Computed values

1. CuNb2Sb3 [P-4m2], -1.5% uniaxial strain along [001]: TM density of states within about 0.2 eV of the Fermi level 0.553 states/eV per atom, energy relative to the unstrained cell 2.650 meV/atom, uniaxial stress, positive in tension -3.036 GPa
2. Fe<sub>2</sub>Si (diiron silicide) [P-3m1, No. 164], +0.5% biaxial strain in the (0001) plane: DFT-LDA density of states within about 0.2 eV of the Fermi level 0.687 states/eV per atom, spin polarisation near the Fermi level 32.22 %, largest spin moment on one atom 2.370 μB, energy relative to the unstrained cell 0.858 meV/atom, mean in-plane stress, positive in tension 2.783 GPa